Computed values

r2SCAN predicts that CsOsTaO6 (space group Imma) has an EFG V_zz (Cs) of -0.70 ×10²¹ V/m², an electric field gradient asymmetry η at the cesium nucleus of 0.34, a Cs quadrupolar coupling constant C_Q (absolute value) of 0.058 MHz, a highest Cs NQR frequency of 0.012 MHz, an EFG V_zz (Ta) of -13.5 ×10²¹ V/m² and an electric field gradient asymmetry η at the tantalum nucleus of 0.74. r2SCAN+U predicts that Fe3Cr2P6TeO24 (space group R3, rhombohedral) has an average Bader volume of Fe of 8.3 Å³, an average Bader volume of Cr of 8.7 Å³, an average Bader volume of P of 2.8 Å³, an average Bader volume of Te of 14.6 Å³ and an average Bader volume of O of 14.5 Å³. r2SCAN predicts that Ca2NiRh3Si4 (space group P-4m2, tetragonal) has an EFG V_zz (Ca) of 1.42 ×10²¹ V/m², an electric field gradient asymmetry η at the calcium nucleus of 0.11, a Ca quadrupolar coupling constant C_Q (absolute value) of 1.40 MHz, a highest Ca NQR frequency of 0.300 MHz, an EFG V_zz (Ni) of -0.73 ×10²¹ V/m² and an electric field gradient asymmetry η at the nickel nucleus of 0.00. r2SCAN gives YFeIrGe2 (space group I-4m2) an atomic volume of 17 Å^3/atom. r2SCAN gives the 99Ru Mössbauer spectrum of Ta4Mn3Ru (space group Pmmm) a δ_IS (Ru, rel. to Ru metal) of 0.11 mm/s, a Ru quadrupole coupling constant of 0.26 mm/s, an EFG V_zz (Ru) of 3.32 ×10²¹ V/m² and an electric field gradient asymmetry η at the ruthenium nucleus of 0.34. r2SCAN predicts that MgZn2Ga7 (space group Cmmm, orthorhombic) has an optical reflectivity R at 450 nm of 81 %, an optical reflectivity R at 550 nm of 81 %, an optical reflectivity R at 633 nm of 81 % and an optical reflectivity R at 650 nm of 80 %. r2SCAN gives Er2Ni3Si5 (space group Ibam, orthorhombic) an imaginary part of the interband dielectric function at 3 eV of 16 and an imaginary part of the interband dielectric function at 5 eV of 11. r2SCAN+rVV10 gives NaSCN·2H2O (space group C2/c, monoclinic) a DOS effective mass m_d* of the conduction band of 0.65 m0, a conduction band effective density of states N_c at room temperature of 1.3e+19 cm⁻³, an E_CB2 − E_CB1 of 0.33 eV, a hole effective mass m_p* of 4.5 m0, a hole DOS mass m_dh of 6.6 m0 and an effective density of states at the valence band edge at room temperature of 4.3e+20 cm⁻³. r2SCAN predicts that NbSiSb (space group P4/nmm, tetragonal) has an imaginary part of the interband dielectric function at 3 eV of 26 and an imaginary part of the interband dielectric function at 5 eV of 20. r2SCAN+rVV10 predicts that K9BiP4S16 (space group P21212, orthorhombic) has a hole effective mass along a of 2.4 m0, a m_h* along b of 5.3 m0 and a m_h* (∥ c) of 16 m0. r2SCAN gives HoV6Sn6 (space group P6/mmm, hexagonal) an average Bader volume of Ho of 16.3 Å³, an average Bader volume of V of 13.0 Å³ and an average Bader volume of Sn of 24.1 Å³. r2SCAN+U+rVV10 predicts that FeZrBr6 (space group C2/c, monoclinic) has a highest spin moment in any atom-centred sphere of 3.64 μB. r2SCAN gives CuV3O8 (space group Cm, monoclinic) a Cu 3d orbital occupancy per atom of 9.4, an E_F-referenced center of mass of the occupied Cu 3d partial DOS of -2.05 eV, a V 3d orbital occupancy per atom of 2.9, an E_F-referenced center of mass of the occupied V 3d partial DOS of -5.23 eV, an O 2p orbital occupancy per atom of 4.8 and an E_F-referenced center of mass of the occupied O 2p partial DOS of -4.67 eV. r2SCAN shifted to the HSE06 gap predicts that NaSmS2 (space group R-3m, rhombohedral) has a n(E ⊥ c) at 589 nm of 2.39 and a c-axis refractive index at 589 nm of 2.24. r2SCAN gives Fe2Co (space group C2/m, monoclinic) a Fe 3d orbital occupancy per atom of 6.7, an E_F-referenced center of mass of the occupied Fe 3d partial DOS of -2.74 eV, a Co 3d orbital occupancy per atom of 7.7 and an E_F-referenced center of mass of the occupied Co 3d partial DOS of -2.87 eV. r2SCAN+rVV10 gives CsAuNpS3 (space group Cmcm, orthorhombic) a hole effective mass along a of 1.2 m0, a m_h* (∥ c) of 1.7 m0 and a m_h* along b of 17 m0. r2SCAN predicts that Y3Ru2Ga4 (space group C2/m, monoclinic) has an imaginary part of the interband dielectric function at 3 eV of 10 and an imaginary part of the interband dielectric function at 5 eV of 8.0. r2SCAN+U shifted to the HSE06 gap predicts that RbFe(SeO4)2 (space group P321) has an energy at which direct absorption first reaches 1 per micrometre of 3.69 eV, a calculated E_onset − E_g of 0.10 eV, an energy at which direct absorption first reaches 10 per micrometre of 4.23 eV, an absorption coefficient at 589 nm from direct transitions of 0.00 per μm and an ideal solar cell efficiency η (thickness L = 0.5 μm, direct absorption) of 0.6 %. r2SCAN+U gives RbFeF3 (space group Cmmm, orthorhombic) an a-axis electron effective mass of 17 m0. r2SCAN+rVV10 predicts that the 119Sn Mössbauer resonance in BaAu2SnBi (space group P21/m, monoclinic) has a Sn IS vs. CaSnO3 or SnO2 of 1.89 mm/s, a Mössbauer quadrupole splitting of tin of -0.11 mm/s, an EFG V_zz (Sn) of 1.15 ×10²¹ V/m² and an electric field gradient asymmetry η at the tin nucleus of 0.90. r2SCAN predicts that Pd2CuAu3In3 (space group P-62m, hexagonal) has an atomic volume of 17 Å^3/atom. r2SCAN+U predicts that Sr3MnSi2O8 (space group P-3m1, trigonal) has an E_form of -3.2 eV/atom. r2SCAN+rVV10 gives C10H6Br2 (space group Pnma, orthorhombic) a minimum C–H interatomic distance of 1.08 angstrom, a closest C–C contact distance of 1.38 angstrom and a minimum C–Br interatomic distance of 1.88 angstrom. r2SCAN+rVV10 predicts that TlReCl6 (space group R-3) has an EFG V_zz (Cl) of 13.3 ×10²¹ V/m², an electric field gradient asymmetry η at the chlorine nucleus of 0.12, a Cl quadrupolar coupling constant C_Q (absolute value) of 26.2 MHz and a highest Cl NQR frequency of 13.1 MHz.